When LGSe (Pna2₁) is calculated with r2SCAN, the G is 19 GPa and the Young's modulus is 50 GPa.

We ran r²SCAN+rVV10 on Sr₃Pd₃Sn (Cmcm) and found that its G is 20 GPa and its Young's modulus is 53 GPa.

When La₂NiGaSn₅ (Amm2) is calculated with r2SCAN, the G is 39 GPa and the Young's modulus is 97 GPa.

When La₂Pt₈As (Amm2) is calculated with r2SCAN, the G is 59 GPa and the Young's modulus is 158 GPa.